{"compound": "gaseous In(hmds)", "system": "name: (bis(trimethylsilyl)amido)indium", "method": "binary-encounter-Bethe (BEB) theory on Hartree-Fock orbitals with an ωB97M-V threshold", "remark": "not checked against measurements", "electron-impact ionization rate coefficient (Maxwellian electrons, kT = 2 eV) [m³/s]": 8.8e-16, "electron-impact ionization rate coefficient (Maxwellian electrons, kT = 3 eV) [m³/s]": 6.4e-15, "electron-impact ionization rate coefficient (Maxwellian electrons, kT = 5 eV) [m³/s]": 4e-14, "electron-impact ionization rate coefficient (Maxwellian electrons, kT = 10 eV) [m³/s]": 2.1e-13}
{"compound": "gaseous GeF4(SMe2)", "system": "name: (dimethyl sulfide)tetrafluorogermanium", "method": "binary-encounter-Bethe (BEB) theory on Hartree-Fock orbitals with an ωB97M-V threshold", "remark": "not checked against measurements", "electron-impact ionization rate coefficient (Maxwellian electrons, kT = 2 eV) [m³/s]": 1.1e-16, "electron-impact ionization rate coefficient (Maxwellian electrons, kT = 3 eV) [m³/s]": 1.2e-15, "electron-impact ionization rate coefficient (Maxwellian electrons, kT = 5 eV) [m³/s]": 1e-14, "electron-impact ionization rate coefficient (Maxwellian electrons, kT = 10 eV) [m³/s]": 6.9e-14}
{"compound": "gaseous GeF2Cl", "system": "name: chlorodifluorogermyl radical", "method": "binary-encounter-Bethe (BEB) theory on Hartree-Fock orbitals with an ωB97M-V threshold", "remark": "not checked against measurements", "electron-impact ionization rate coefficient (Maxwellian electrons, kT = 2 eV) [m³/s]": 6.8e-17, "electron-impact ionization rate coefficient (Maxwellian electrons, kT = 3 eV) [m³/s]": 7.3e-16, "electron-impact ionization rate coefficient (Maxwellian electrons, kT = 5 eV) [m³/s]": 6.1e-15, "electron-impact ionization rate coefficient (Maxwellian electrons, kT = 10 eV) [m³/s]": 3.9e-14}
{"compound": "gaseous Hf(NMe2)(OH)3", "system": "name: (dimethylamido)trihydroxohafnium", "method": "binary-encounter-Bethe (BEB) theory on Hartree-Fock orbitals with an ωB97M-V threshold", "remark": "not checked against measurements; Hartree-Fock's electronic state may differ from DFT's", "electron-impact ionization rate coefficient (Maxwellian electrons, kT = 2 eV) [m³/s]": 5e-16, "electron-impact ionization rate coefficient (Maxwellian electrons, kT = 3 eV) [m³/s]": 3.3e-15, "electron-impact ionization rate coefficient (Maxwellian electrons, kT = 5 eV) [m³/s]": 2e-14, "electron-impact ionization rate coefficient (Maxwellian electrons, kT = 10 eV) [m³/s]": 1.1e-13}
{"compound": "gaseous Mo(C2H4)(CO)2", "system": "name: dicarbonyl(ethylene)molybdenum", "method": "binary-encounter-Bethe (BEB) theory on Hartree-Fock orbitals with an ωB97M-V threshold", "remark": "not checked against measurements; Hartree-Fock's electronic state may differ from DFT's", "electron-impact ionization rate coefficient (Maxwellian electrons, kT = 2 eV) [m³/s]": 1.2e-15, "electron-impact ionization rate coefficient (Maxwellian electrons, kT = 3 eV) [m³/s]": 6.2e-15, "electron-impact ionization rate coefficient (Maxwellian electrons, kT = 5 eV) [m³/s]": 3e-14, "electron-impact ionization rate coefficient (Maxwellian electrons, kT = 10 eV) [m³/s]": 1.3e-13}
{"compound": "gaseous ZrF3(OH)", "system": "name: trifluoro(hydroxo)zirconium", "method": "binary-encounter-Bethe (BEB) theory on Hartree-Fock orbitals with an ωB97M-V threshold", "remark": "not checked against measurements; Hartree-Fock's electronic state may differ from DFT's", "electron-impact ionization rate coefficient (Maxwellian electrons, kT = 2 eV) [m³/s]": 3.1e-17, "electron-impact ionization rate coefficient (Maxwellian electrons, kT = 3 eV) [m³/s]": 4.3e-16, "electron-impact ionization rate coefficient (Maxwellian electrons, kT = 5 eV) [m³/s]": 4.4e-15, "electron-impact ionization rate coefficient (Maxwellian electrons, kT = 10 eV) [m³/s]": 3.3e-14}
{"compound": "gaseous BH2(NHtBu)", "system": "name: (tert-butylamino)borane", "method": "binary-encounter-Bethe (BEB) theory on Hartree-Fock orbitals with an ωB97M-V threshold", "remark": "not checked against measurements", "electron-impact ionization rate coefficient (Maxwellian electrons, kT = 2 eV) [m³/s]": 2.1e-16, "electron-impact ionization rate coefficient (Maxwellian electrons, kT = 3 eV) [m³/s]": 2.1e-15, "electron-impact ionization rate coefficient (Maxwellian electrons, kT = 5 eV) [m³/s]": 1.6e-14, "electron-impact ionization rate coefficient (Maxwellian electrons, kT = 10 eV) [m³/s]": 9.3e-14}
{"compound": "gaseous [NbF5]2", "system": "name: niobium pentafluoride dimer", "method": "binary-encounter-Bethe (BEB) theory on Hartree-Fock orbitals with an ωB97M-V threshold", "remark": "not checked against measurements; its ionization threshold is unsure; Hartree-Fock's electronic state may differ from DFT's", "electron-impact ionization rate coefficient (Maxwellian electrons, kT = 2 eV) [m³/s]": 1.5e-17, "electron-impact ionization rate coefficient (Maxwellian electrons, kT = 3 eV) [m³/s]": 3.3e-16, "electron-impact ionization rate coefficient (Maxwellian electrons, kT = 5 eV) [m³/s]": 4.9e-15, "electron-impact ionization rate coefficient (Maxwellian electrons, kT = 10 eV) [m³/s]": 4.9e-14}
{"compound": "gaseous Mn(O2CH)2", "system": "name: bis(formato)manganese", "method": "binary-encounter-Bethe (BEB) theory on Hartree-Fock orbitals with an ωB97M-V threshold", "remark": "not checked against measurements; Hartree-Fock's electronic state may differ from DFT's", "electron-impact ionization rate coefficient (Maxwellian electrons, kT = 2 eV) [m³/s]": 1.4e-16, "electron-impact ionization rate coefficient (Maxwellian electrons, kT = 3 eV) [m³/s]": 1.3e-15, "electron-impact ionization rate coefficient (Maxwellian electrons, kT = 5 eV) [m³/s]": 1e-14, "electron-impact ionization rate coefficient (Maxwellian electrons, kT = 10 eV) [m³/s]": 6.1e-14}
{"compound": "gaseous Zr(MeCp)2Me(OMe)", "system": "name: methoxo(methyl)bis(methylcyclopentadienyl)zirconium", "method": "binary-encounter-Bethe (BEB) theory on Hartree-Fock orbitals with an ωB97M-V threshold", "remark": "not checked against measurements; Hartree-Fock's electronic state may differ from DFT's", "electron-impact ionization rate coefficient (Maxwellian electrons, kT = 2 eV) [m³/s]": 1.4e-15, "electron-impact ionization rate coefficient (Maxwellian electrons, kT = 3 eV) [m³/s]": 9.4e-15, "electron-impact ionization rate coefficient (Maxwellian electrons, kT = 5 eV) [m³/s]": 5.4e-14, "electron-impact ionization rate coefficient (Maxwellian electrons, kT = 10 eV) [m³/s]": 2.7e-13}
{"compound": "gaseous TaCl2(NH2)", "system": "name: amidodichlorotantalum", "method": "binary-encounter-Bethe (BEB) theory on Hartree-Fock orbitals with an ωB97M-V threshold", "remark": "not checked against measurements; Hartree-Fock's electronic state may differ from DFT's; a ground state's spin is unsure; spin-contaminated", "electron-impact ionization rate coefficient (Maxwellian electrons, kT = 2 eV) [m³/s]": 7.3e-16, "electron-impact ionization rate coefficient (Maxwellian electrons, kT = 3 eV) [m³/s]": 4.3e-15, "electron-impact ionization rate coefficient (Maxwellian electrons, kT = 5 eV) [m³/s]": 2.3e-14, "electron-impact ionization rate coefficient (Maxwellian electrons, kT = 10 eV) [m³/s]": 1e-13}
{"compound": "gaseous InMe(OSiMe3)", "system": "name: methyl(trimethylsiloxo)indium", "method": "binary-encounter-Bethe (BEB) theory on Hartree-Fock orbitals with an ωB97M-V threshold", "remark": "not checked against measurements", "electron-impact ionization rate coefficient (Maxwellian electrons, kT = 2 eV) [m³/s]": 6.1e-16, "electron-impact ionization rate coefficient (Maxwellian electrons, kT = 3 eV) [m³/s]": 4.3e-15, "electron-impact ionization rate coefficient (Maxwellian electrons, kT = 5 eV) [m³/s]": 2.6e-14, "electron-impact ionization rate coefficient (Maxwellian electrons, kT = 10 eV) [m³/s]": 1.4e-13}
{"compound": "gaseous Ti(allyl)Cl3", "system": "name: (allyl)trichlorotitanium", "method": "binary-encounter-Bethe (BEB) theory on Hartree-Fock orbitals with an ωB97M-V threshold", "remark": "not checked against measurements; Hartree-Fock's electronic state may differ from DFT's", "electron-impact ionization rate coefficient (Maxwellian electrons, kT = 2 eV) [m³/s]": 3.5e-16, "electron-impact ionization rate coefficient (Maxwellian electrons, kT = 3 eV) [m³/s]": 3.2e-15, "electron-impact ionization rate coefficient (Maxwellian electrons, kT = 5 eV) [m³/s]": 2.3e-14, "electron-impact ionization rate coefficient (Maxwellian electrons, kT = 10 eV) [m³/s]": 1.3e-13}
{"compound": "gaseous VO(OMe)", "system": "name: methoxooxovanadium", "method": "binary-encounter-Bethe (BEB) theory on Hartree-Fock orbitals with an ωB97M-V threshold", "remark": "not checked against measurements; its ionization threshold is unsure; Hartree-Fock's electronic state may differ from DFT's", "electron-impact ionization rate coefficient (Maxwellian electrons, kT = 2 eV) [m³/s]": 2.8e-16, "electron-impact ionization rate coefficient (Maxwellian electrons, kT = 3 eV) [m³/s]": 2e-15, "electron-impact ionization rate coefficient (Maxwellian electrons, kT = 5 eV) [m³/s]": 1.2e-14, "electron-impact ionization rate coefficient (Maxwellian electrons, kT = 10 eV) [m³/s]": 6.3e-14}
{"compound": "gaseous Ti(O)H2", "system": "name: dihydridooxotitanium", "method": "binary-encounter-Bethe (BEB) theory on Hartree-Fock orbitals with an ωB97M-V threshold", "remark": "not checked against measurements; Hartree-Fock's electronic state may differ from DFT's", "electron-impact ionization rate coefficient (Maxwellian electrons, kT = 2 eV) [m³/s]": 1.3e-16, "electron-impact ionization rate coefficient (Maxwellian electrons, kT = 3 eV) [m³/s]": 1.2e-15, "electron-impact ionization rate coefficient (Maxwellian electrons, kT = 5 eV) [m³/s]": 8.3e-15, "electron-impact ionization rate coefficient (Maxwellian electrons, kT = 10 eV) [m³/s]": 4.3e-14}
{"compound": "gaseous IrCp(CNMe)", "system": "name: (cyclopentadienyl)(methyl isocyanide)iridium", "method": "binary-encounter-Bethe (BEB) theory on Hartree-Fock orbitals with an ωB97M-V threshold", "remark": "not checked against measurements; Hartree-Fock's electronic state may differ from DFT's; a ground state's spin is unsure", "electron-impact ionization rate coefficient (Maxwellian electrons, kT = 2 eV) [m³/s]": 1.9e-15, "electron-impact ionization rate coefficient (Maxwellian electrons, kT = 3 eV) [m³/s]": 9.5e-15, "electron-impact ionization rate coefficient (Maxwellian electrons, kT = 5 eV) [m³/s]": 4.4e-14, "electron-impact ionization rate coefficient (Maxwellian electrons, kT = 10 eV) [m³/s]": 1.9e-13}